Simulation summary

Q: What does vdW-DF3-opt2 give for Ge2P6SiZn3 (No. 5)?
A: The formation enthalpy is -0.22 eV per atom.